Simulation summary

am-InGaZnO4, O atom (neighbours Ga at 1.88 Å (which has 4 O), Zn at 2.04 Å (4 O), In at 2.11 Å (5 O), Zn at 2.37 Å (4 O); 2.05 Å from the defect) at an O vacancy (charge +2; the missing O was bonded to 2 In and 2 Zn; nearest metals Zn at 2.1 Å, In at 2.3 Å, In at 2.4 Å, Zn at 2.6 Å and Ga at 3.2 Å), broadened by 1 eV, energy scale aligned to the experimental peak of ZnO / r2SCAN with a full core hole (remark: not checked against measurements; a learned potential made the glass) / peak cross-section of the O K-edge absorption (1st of 2 peaks) 1.12 Mb / peak cross-section of the O K-edge absorption (2nd of 2 peaks) 0.74 Mb
Ca-substituted Ruddlesden-Popper Sr3Ti2O7 (1 Ca on Sr sites per 2 f.u.), stress-free, space group P1, the ideal Ruddlesden-Popper cell's axes a ≤ b / DFT (PBEsol) (remark: the same calculation in PBEsol on the r2SCAN+rVV10 structure missed its lab check) / optical permittivity along a 5.52 / optical permittivity along b 5.52 / optical permittivity along c 5.26
W/1H-MoSe2 monolayer with one upper-face Se monovacancy (one W atom, no substrate) / RPBE on r2SCAN+rVV10 geometries (remark: the same calculation in r2SCAN+rVV10 missed its lab check; a lower state that displaces an atom of the sheet isn't counted) / binding energy (at its deepest site, against the free atom, positive if bound) 4.21 eV / energy relative to an adatom on the pristine sheet (at its deepest site) -3.23 eV
gas-phase dissociative electron attachment e⁻ + InMe2(NC4H8) → InMe(NC4H8) + CH3⁻, ligand: pyrrolidino / PBE0-D3(BJ)//ωB97X-D3(BJ) (remark: not checked against measurements) / thermochemical threshold energy at 0 K 2.71 eV
gas-phase dissociative ionization e⁻ + styrene → C8H7 (SMILES [CH]=Cc1ccccc1) + H⁺ + 2 e⁻ / ωB97M-V//ωB97X-D3(BJ) / thermochemical threshold energy at 0 K 18.18 eV
short-circuited W(110)/Pca2_1-Hf0.5Zr0.5O2(001)/W(110) heterostructure, film: ordered alloy of 8 cation planes, electrodes: bcc W strained to the film, interfaces: abrupt, single domain, P reference: cubic fluorite, added N at top interface: 1/2 per outermost cation, P direction: toward top interface / TASK on r2SCAN+rVV10 geometries (remark: not checked against measurements) / out-of-plane electric field in the film (negative if it opposes the polarization) 1.6 MV/cm
rutile SnO2 (P42/mnm), Ta on Sn's site next to a vacancy of Sn, charge -3, atom: Ta with 6 O at 1.83 to 2.15 Å, part of the defect / HSE06 ΔSCF on r2SCAN geometries (remark: such values missed their lab check, which had only other elements; the frozen core may make Ta's shifts 10 to 20% too large) / core-level Ta 4f binding-energy shift (relative to Ta on Sn's site at charge +1) -2.33 eV
the gas-phase dissociation BMe2(NSi2H6) → BMe(NSi2H6) + CH3 / B2GP-PLYP-D3(BJ)//ωB97X-D3(BJ) (remark: not checked against measurements) / bond dissociation energy at 0 K 4.23 eV
amorphous multicomponent oxide with In, Ga and Zn cations in a mole ratio of 1:1:2, H atom (neighbours Zn at 1.75 Å (which has 5 O); nearest O at 2.28 and 2.49 Å) with the most spin in its sphere at interstitial H (charge 0; as H on metal; nearest metals Zn at 1.7 Å, Zn at 2.3 Å, In at 2.7 Å, Ga at 2.7 Å and Zn at 3.0 Å) / HSE06 on r2SCAN geometries (remark: a learned potential made the glass; this form is never the stable one in HSE06) / isotropic ¹H hyperfine coupling 1054 MHz / principal ¹H hyperfine value (smallest in size) 1051 MHz / principal ¹H hyperfine value (middle in size) 1055 MHz / principal ¹H hyperfine value (largest in size) 1058 MHz
clean Ru(0001) surface, reaction [C2H5O]* + Ru(EtCp)2 → EtCp* + [C2H5O]Ru(EtCp) (Ru(EtCp)2 = bis(ethylcyclopentadienyl)ruthenium) at a full inhibitor layer of ethanol (bound by EtOH → C2H5O* + ½ H2; 5.7 per nm²), 1.57 nm² slab cell, gas phase at 10 Pa / transition-state theory on optB88-vdW//r2SCAN+rVV10 (remark: not checked against measurements; from a constrained structure, not a true saddle; the top may be a constrained point on the way into the layer; with estimated vibrations) / log10 of the rate constant of the reaction from the adsorbed state in s⁻¹ (250 °C) -15.1
the 180° domain wall on (10-10) in wurtzite GaN, the zigzag inversion boundary IDB*, at -4% biaxial strain across the polar axis / r2SCAN+rVV10 (remark: not checked against measurements; small changes of the gap are unreliable) / calculated band gap (of a single domain, on the supercell's k-mesh) 2.43 eV / calculated band gap (with the walls, on the supercell's k-mesh) 2.53 eV / valence band edge relative to a single domain's -0.02 eV / conduction band edge relative to a single domain's 0.08 eV
Au ad-cluster of 3 atoms on Mo(110), lowest total energy among the structures sampled, no cluster-surface reaction / DFT (PBEsol) (remark: the same calculation in r2SCAN+rVV10 missed its lab check) / binding energy per atom against isolated adatoms (positive if bound) 0.08 eV / energy to detach one atom as an isolated adatom 0.15 eV / energy per atom relative to the bulk metal -0.42 eV / binding energy per atom against free atoms (positive if bound) 4.15 eV
asymmetric 50.1° grain boundary (2 -3 0)/(-2 8 -7) (Σ39) in CsCl-type NiAl / LAK + Landauer transport (remark: the same calculation in r2SCAN missed its lab check on pure metals' clean boundaries; a form of nearly equal energy has another resistance) / specific resistance 0.789 fΩ m² / mean electron reflection probability (incident from the (2 -3 0) grain) 44.4 % / mean electron reflection probability (incident from the (-2 8 -7) grain) 45.4 % / Landauer conductance per area 0.5685 ×10¹⁵ S/m²
AlLaPt (No. 62), structure optimized with r2SCAN, axes chosen so that c > a > b / hybrid DFT (HSE06) / mean Fermi velocity 5.17 ×10⁵ m/s
CO adsorbed on Ge(100)-(2×1), with one Cl on each dimer atom, coverage 0.78 per nm², intact / r2SCAN+rVV10 / deformation energy of the surface 0.00 eV / deformation energy of the adsorbate 0.00 eV / interaction energy of the deformed adsorbate and surface -0.10 eV / nonlocal dispersion term of the adsorption energy -0.07 eV / zero-point energy change on adsorption 0.01 eV / highest harmonic wavenumber of the adsorbate 2190 cm-1
gaseous B2Br4, name: diboron tetrabromide / ωB97M-V//ωB97X-D3(BJ) / change in the cation's energy on relaxing from the neutral's geometry -0.54 eV / change in the anion's energy on relaxing from the neutral's geometry -1.41 eV
La_Zr defect in an MIM stack of orthorhombic Hf0.5Zr0.5O2 between W(001) electrodes, site with 7 O ligands inside the orthorhombic Hf0.5Zr0.5O2 layer, 8.1 Å away from the electrode's last atomic plane at interface 2, areal concentration 7.5×10¹³ per cm² / LAK (remark: one site in one model; not checked against measurements) / formation energy at the electrode's Fermi level (against double hcp La and hcp Zr) 0.55 eV
gallium arsenide, F-on-As substitution (F_As), charge state 0 / DFT (r2SCAN) (remark: such values missed their lab check; one k-point can split like atoms by about 0.3 eV) / initial-state As 3d binding-energy shift from the perfect crystal (mean over 4 atoms 3.7 Å from the defect's centre) 0.04 eV / initial-state As 3d binding-energy shift from the perfect crystal (mean over 2 atoms 3.8 Å from the defect's centre) 0.03 eV / initial-state As 3d binding-energy shift from the perfect crystal (mean over 2 atoms 3.9 Å from the defect's centre) 0.14 eV / initial-state As 3d binding-energy shift from the perfect crystal (one atom 4.4 Å from the defect's centre) -0.11 eV
wurtzite AlN alloyed with Sr and Hf at 4.17% and 4.17% of the cation sites, respectively, σ = 0, monodomain, single SQS configuration, Al44Sr2Hf2N48 / hybrid DFT (HSE06) (remark: not checked against measurements) / elastic constant C11 356 GPa / elastic constant C12 139 GPa / elastic constant C13 115 GPa / elastic constant C33 326 GPa / elastic constant C44 108 GPa
pseudomorphic Os on Au(100), 2 monolayers / r2SCAN+rVV10 / work function 5.27 eV / shortest distance from the first layer to substrate Au 2.92 Å / Bader charge per atom of the first layer 0.18 e / magnitude of the top layer's Hirshfeld spin moment per atom 0.42 μB / top layer's d-band centre relative to the Fermi level -1.69 eV
quartz (silica) (No. 154), O–Ge defect pair (O_i–Ge_Si), charge +2, spin 1, about C1 symmetry, nucleus: O with 1 O at 1.22 Å, part of the defect and with the most spin / PBEsol on HSE06 geometries / isotropic ¹⁷O hyperfine coupling a -12.9 MHz / axial ¹⁷O hyperfine coupling b (A∥ = a + 2b) 49.9 MHz / quadrupole coupling eQVzz/h of ¹⁷O -8.83 MHz / net spin on the atom (in its Voronoi cell) 1.087 electrons
H-capped (001) face of silicon with 2×1 periodicity, gain peak (mostly the symmetric B-H stretch of BH2 bonded to two Si) in the infrared difference spectrum (after less before, reacting groups only, field normal to the surface, 20 cm-1 line width) of the step BH3(g) + H* → BH2* + H2(g) (at a surface Si atom), supercell cross-section 2.4 nm² / r2SCAN+rVV10 (remark: the product may have lower forms) / harmonic wavenumber 2464 cm-1
bare C54-TiSi2(001), C atom (bonded to 3 H and C) of intact adsorbed C2H6, coverage 0.64 per nm² / RPBE ΔSCF on r2SCAN+rVV10 geometries (remark: its lab check passed, but had no case like this; the thin slab distorts; the surface is metastable, as it has a lower form) / core-level C 1s binding energy (from the Fermi level, calibrated to one measured line) 285.55 eV
unimolecular decomposition TiFCl⁻ → Cl⁻ + TiF in vacuum / ωB97M-V//ωB97X-D3(BJ) (remark: not checked against measurements; a ground state's spin is unsure) / dissociation energy at 0 K 2.61 eV